{"compound": "4H-SiC", "space_group": "P6₃mc", "system": "complex formed by phosphorus replacing carbon and interstitial carbon, on the hexagonal site of C, net spin 0 μB at charge +3 and 1 μB at charge +2, in a metastable form at charge +2", "method": "DD-r²SCAN", "remark": "it has rearranged away from the named sites; the pair isn't bound at some charges; such values missed their lab check", "emission width at 0 K (electron capture at charge +3) [eV]": 0.38, "emission width at 0 K (hole capture at charge +2) [eV]": 0.53}
{"compound": "monoclinic HfO₂", "system": "complex formed by an oxygen-site vacancy and the hydrogen interstitial, on the O site with 3 Hf neighbours at a mean 2.08 Å, net spin 1 μB at charge 0 and 0 μB at charge -1, in a metastable form at charge -1", "method": "HISS", "remark": "one charge is never the lowest (negative U); one vibration describes it poorly; the host also self-traps holes; such values missed their lab check", "emission width at 0 K (hole capture at charge -1) [eV]": 0.47}
{"compound": "rutile SnO₂", "space_group": "P4₂/mnm", "system": "nickel replacing tin, net spin 3 μB at charge -1 and 2 μB at charge -2", "method": "HISS", "remark": "the spin is unsure; such values missed their lab check", "emission width at 0 K (electron capture at charge -1) [eV]": 0.55, "emission width at 0 K (hole capture at charge -2) [eV]": 0.55}
{"compound": "MgO", "space_group": "Fm-3m", "system": "Ag on Mg's site, net spin 2 μB at charge +1 and 1 μB at charge 0", "method": "HISS", "remark": "such values missed their lab check", "emission width at 0 K (electron capture at charge +1) [eV]": 0.73, "emission width at 0 K (hole capture at charge 0) [eV]": 0.65}
{"compound": "CuAu-I ordered InGaAs₂", "space_group": "P-4m2", "system": "copper replacing gallium, net spin 1 μB at charge -1 and 0 μB at charge -2", "method": "HISS", "remark": "such values missed their lab check", "emission width at 0 K (electron capture at charge -1) [eV]": 0.10, "emission width at 0 K (hole capture at charge -2) [eV]": 0.09}
{"compound": "bixbyite In2O3", "space_group": "Ia-3", "system": "Sn on In's site next to a vacancy of In, on the In site with 6 O neighbours at a mean 2.18 Å and the In site with 6 O neighbours at a mean 2.19 Å, net spin 2 μB at charge +2 and 1 μB at charge +1", "method": "DD-r²SCAN", "remark": "such values missed their lab check", "emission width at 0 K (electron capture at charge +2) [eV]": 0.49}
{"compound": "HfZrO4", "space_group": "Pc", "system": "Y on Zr's site next to a vacancy of O, on the O site with 1 Hf + 2 Zr neighbours at a mean 2.11 Å, net spin 0 μB at charge -1 and 1 μB at charge -2, in a metastable form at charge -1", "method": "DD-r²SCAN", "remark": "one charge is never the lowest (negative U); the pair isn't bound at some charges; the host also self-traps holes; such values missed their lab check", "emission width at 0 K (hole capture at charge -2) [eV]": 0.50}
{"compound": "β-Si3N4", "space_group": "P63/m", "system": "Ge on Si's site next to Hf on Si's site, net spin 1 μB at charge -1 and 0 μB at charge -2, in a metastable form at charge -2", "method": "r2SCAN", "remark": "one charge is never the lowest (negative U); such values missed their lab check", "emission width at 0 K (hole capture at charge -2) [eV]": 0.74}
{"compound": "hexagonal La₂O₃", "system": "nitrogen replacing oxygen, net spin 1 μB at charge 0 and 0 μB at charge -1", "method": "HSE06", "remark": "such values missed their lab check", "emission width at 0 K (electron capture at charge 0) [eV]": 0.43}
{"compound": "m-ZrO₂", "system": "carbon replacing oxygen, on the O site with 3 Zr neighbours at a mean 2.09 Å, net spin 0 μB at charge +6 and 1 μB at charge +5", "method": "HISS", "remark": "it has rearranged away from the named sites; one charge is never the lowest (negative U); an unsure charge correction; the host also self-traps holes; such values missed their lab check", "emission width at 0 K (hole capture at charge +5) [eV]": 0.83}
{"compound": "beta-Ga2O3", "space_group": "C2/m", "system": "Zr on Ga's site next to a vacancy of O, on the Ga site with 6 O neighbours at a mean 2.00 Å and the O site with 4 Ga neighbours at a mean 2.01 Å, net spin 1 μB at charge +2 and 0 μB at charge +1, in a metastable form at charge +2 and +1", "method": "HSE06", "remark": "one charge is never the lowest (negative U); the pair isn't bound at some charges; such values missed their lab check", "emission width at 0 K (electron capture at charge +2) [eV]": 0.48}
{"compound": "sapphire (Al₂O₃)", "system": "arsenic replacing aluminum, net spin 0 μB at charge -2 and 1 μB at charge -3", "method": "HISS", "remark": "one charge is never the lowest (negative U); such values missed their lab check", "emission width at 0 K (hole capture at charge -3) [eV]": 0.74}
{"compound": "wurtzite AlN", "space_group": "P63mc", "system": "vacancy of Al next to a vacancy of N, net spin 1 μB at charge -1 and 0 μB at charge -2", "method": "HISS", "remark": "a lower electronic state was found; such values missed their lab check", "emission width at 0 K (electron capture at charge -1) [eV]": 0.60, "emission width at 0 K (hole capture at charge -2) [eV]": 0.57}
{"compound": "zinc-blende InP", "space_group": "F-43m", "system": "copper replacing indium, net spin 2 μB at charge 0 and 1 μB at charge -1", "method": "r2SCAN", "remark": "such values missed their lab check", "emission width at 0 K (electron capture at charge 0) [eV]": 0.10, "emission width at 0 K (hole capture at charge -1) [eV]": 0.09}
{"compound": "diamond cubic Si", "space_group": "Fd-3m", "system": "complex formed by aluminum on a lattice site and the chromium interstitial, net spin 4 μB at charge +1 and 5 μB at charge 0", "method": "HSE06", "remark": "such values missed their lab check", "emission width at 0 K (electron capture at charge +1) [eV]": 0.10}
{"compound": "α-quartz SiO₂", "system": "complex formed by an oxygen-site vacancy and an oxygen-site vacancy, net spin 0 μB at charge +2 and 1 μB at charge +1", "method": "DD-r²SCAN", "remark": "one charge is never the lowest (negative U); an unsure charge correction; such values missed their lab check", "emission width at 0 K (hole capture at charge +1) [eV]": 0.69}
{"compound": "zinc-blende GaAs", "space_group": "F-43m", "system": "chlorine replacing arsenic, net spin 0 μB at charge +2 and 1 μB at charge +1", "method": "HSE06", "remark": "one charge is never the lowest (negative U); such values missed their lab check", "emission width at 0 K (hole capture at charge +1) [eV]": 0.22}
{"compound": "InGaZnO₄", "space_group": "P2/m", "system": "complex formed by hafnium replacing indium and tungsten replacing indium, with its cations ordered, on the In site with 6 O neighbours at a mean 2.19 Å and the In site with 6 O neighbours at a mean 2.19 Å, net spin 1 μB at charge +3 and 2 μB at charge +2, in a metastable form at charge +3", "method": "DD-r²SCAN", "remark": "the pair isn't bound at some charges; such values missed their lab check", "emission width at 0 K (hole capture at charge +2) [eV]": 0.47}
{"compound": "cubic Y₂O₃", "space_group": "Ia-3", "system": "titanium replacing yttrium, on the Y site with 6 O neighbours at a mean 2.28 Å, net spin 1 μB at charge 0 and 2 μB at charge -1", "method": "HISS", "remark": "a lower electronic state was found; the host also self-traps holes; such values missed their lab check", "emission width at 0 K (hole capture at charge -1) [eV]": 0.67}
{"compound": "zincite (ZnO)", "system": "complex formed by copper replacing zinc and a zinc-site vacancy, net spin 3 μB at charge 0 and 2 μB at charge -1", "method": "HSE06", "remark": "a lower electronic state was found; such values missed their lab check", "emission width at 0 K (electron capture at charge 0) [eV]": 0.43}